ZrGe2O6 (P-31m), (10-11) surface, 12.4 Å film / DFT (r2SCAN) / ionization energy: 7.38 eV
CaF2 (calcium difluoride) (Fm-3m, #225), (311) facet, 4.9 Å film / DFT (r2SCAN) / ionization energy: 6.95 eV [experiment: CaF2 (Fm-3m): ionisation energy = 11.96 eV (printed as work function, counted from valence band top)]
BaSr4O5(010) surface (C2/m, #12), 5.5 Å film / DFT (r2SCAN) / ionization energy: 2.86 eV
Ti3Pt2NiSi3(010) surface (Imm2, #44), 12.2 Å film / r²SCAN+rVV10 / ionization energy: 4.51 eV
In4GaP4Sb(010) surface (Imm2, #44), 4.2 Å film / DFT (PBEsol) / ionization energy: 4.61 eV
Nb2Te3 (C2/m), (010) surface, 3.6 Å film / hybrid DFT (HSE06) / ionization energy: 5.05 eV
CsRbAuCl(11-20) surface (R3m, #160), 9.6 Å film / DFT (r2SCAN) / ionization energy: 4.65 eV
BSe (boron monoselenide), two-dimensional (2D) nanosheet / PBEsol+D3 / ionization energy: 5.68 eV
RaO (radium oxide) (Fm-3m, #225), (110) facet, 16.0 Å film / SCAN+rVV10 / ionization energy: 2.65 eV
In3Al2N2P3(010) surface (Imm2, #44), 7.7 Å film / hybrid DFT (HSE06) / ionization energy: 5.19 eV
SnP2O6F2 (P-3, #147), two-dimensional (2D) nanosheet, 2 layers / rev-vdW-DF2 / ionization energy: 8.88 eV
Cd4ZnSe2Te3(11-20) surface (R3m, #160), 8.8 Å film / AM05 / ionization energy: 5.44 eV
BiGaSnTe (R3m, #160), two-dimensional (2D) nanosheet, 1 layer / rVV10 (remark: doubtful) / ionization energy: 4.26 eV
SbSe2, S_{Se} (3-fold site) in a sheet, 1 in 48 / DFT (PBEsol) / ionization energy: 5.06 eV
WMoS3Se (Pmc21, #26), two-dimensional (2D) nanosheet, 3 layers / r²SCAN+D3(BJ)-ATM (remark: doubtful) / ionization energy: 5.84 eV
MgZn2S2Se (Imm2), (100) surface, 9.7 Å film / DFT (r2SCAN) / ionization energy: 6.16 eV
stannite Ag2CdGeSe4 (I-42m), (100) surface, 5.9 Å film / hybrid DFT (HSE06) / ionization energy: 6.13 eV
WAlO4(110) surface (C2/m, #12), 4.8 Å film / HSE03 / ionization energy: 5.57 eV
Sc2InN3(010) surface (C2/c, #15), 9.6 Å film / hybrid DFT (HSE06) / ionization energy: 4.71 eV
HfZrSnS6, sheet / hybrid DFT (HSE06) / ionization energy: 7.32 eV
Mg2NiO3 (P-3m1), (11-20) surface, 4.5 Å film / DFT (r2SCAN) / ionization energy: 3.22 eV
SnHgSe2 (R3m, #160), two-dimensional (2D) nanosheet, 3 layers / hybrid DFT (HSE06) (remark: doubtful: the run may have ended in a false, metastable or unconverged electronic or spin state) / ionization energy: 4.48 eV
FrOsF6 (R-3), (11-20) surface, 8.1 Å film / r²SCAN+D3(BJ)-ATM / ionization energy: 7.28 eV
LaZnPO(100) surface (P4/nmm, #129), 10.0 Å film / DFT (PBEsol) / ionization energy: 3.91 eV
RbHgF2Br (P21/m), (110) surface, 15.6 Å film / DFT (r2SCAN) / ionization energy: 7.01 eV
HgZn4S3Se2(100) surface (Imm2, #44), 5.9 Å film / DFT (PBEsol) / ionization energy: 5.65 eV
Cd3SnSe4(100) surface (I-42m, #121), 12.5 Å film / r²SCAN+D3(BJ) / ionization energy: 5.48 eV
K2NaI3(100) surface (Immm, #71), 7.2 Å film / PBEsol+D3(BJ) / ionization energy: 5.17 eV
Ta2Se3 (P21/m), (110) surface, 5.9 Å film / GAM / ionization energy: 4.16 eV
MgHfAs2(11-20) surface (R3m, #160), 7.6 Å film / BEEF-vdW / ionization energy: 4.47 eV
PbCd2SeTe2(010) surface (Cm, #8), 4.5 Å film / HSE12s / ionization energy: 5.74 eV
MgCdSSe (P3m1), (11-20) surface, 10.4 Å film / mBEEF / ionization energy: 6.63 eV